{"formula": "pristine C54-TiSi2(001)", "case": "reaction Hf(NMe2)4 → C8H23HfN4* + H* (by C-H scission; Hf(NMe2)4 = tetrakis(dimethylamido)hafnium) at a full inhibitor layer of butanal (bound by butanal → C4H7O* + H*; 3.8 per nm²), supercell area 1.57 nm², p_gas = 10 Pa", "xc": "transition-state theory on rev-vdW-DF2//r2SCAN+rVV10", "remark": "not checked against measurements; an unconfirmed saddle; the inhibitors move aside, over an unknown barrier; the slab has a lower form; with estimated vibrations", "activation energy for reaction out of the adsorbed state from the Arrhenius equation at 250 °C [eV]": 0.99, "decadic logarithm of the rate coefficient in s⁻¹ for reaction out of the adsorbed state at 250 °C": -1.5, "decadic logarithm of the reaction probability per incident molecule at 250 °C": -13.1}
{"formula": "PH* → H* + P* on Ru/Si-terminated CsCl-type RuSi(110)", "xc": "RPBE//rev-vdW-DF2", "activation barrier relative to the adsorbed reactant [eV]": 0.03}
{"formula": "InGaZnO4 in a low-density amorphous state at 5.53 g/cm³", "case": "In atom (bonded to 6 O at 2.16 to 2.32 Å), melt-quench model no. 2, without defects", "xc": "LAK on r2SCAN geometries", "remark": "such values missed their lab check, which had only other elements; a learned potential made the glass", "¹¹⁵In quadrupolar coupling constant C_Q [MHz]": 118}
{"formula": "breakup of an adsorbed I2 molecule into 2 surface-bound iodine atoms on the Si-terminated (112) face of WSi2 in its tetragonal structure", "xc": "harmonic transition-state theory on r2SCAN+rVV10//rev-vdW-DF2", "remark": "the same calculation in rev-vdW-DF2 missed its lab check on barriers; the saddle is mainly another motion than the bond's breaking", "log₁₀ of the forward rate constant kf (s⁻¹) at 200 °C": 11.6, "log₁₀ of the forward rate constant kf (s⁻¹) at 300 °C": 11.7, "log₁₀ of the forward rate constant kf (s⁻¹) at 400 °C": 11.8, "log10 of the reverse rate constant in s⁻¹ at 300 °C, per site at unit coverages": -7.6, "log10 of the probability of reaction per surface impingement from the gas at 300 °C": 0.0}